Computed values

We ran LDA on the (100) surface of TiSi [Cmmm] (3.6 Å film) and found that its surface energy is 1.88 J/m2. When MgCd2Hg3Te6 [P3m1] is calculated with r²SCAN, the formation energy is -0.46 eV/atom.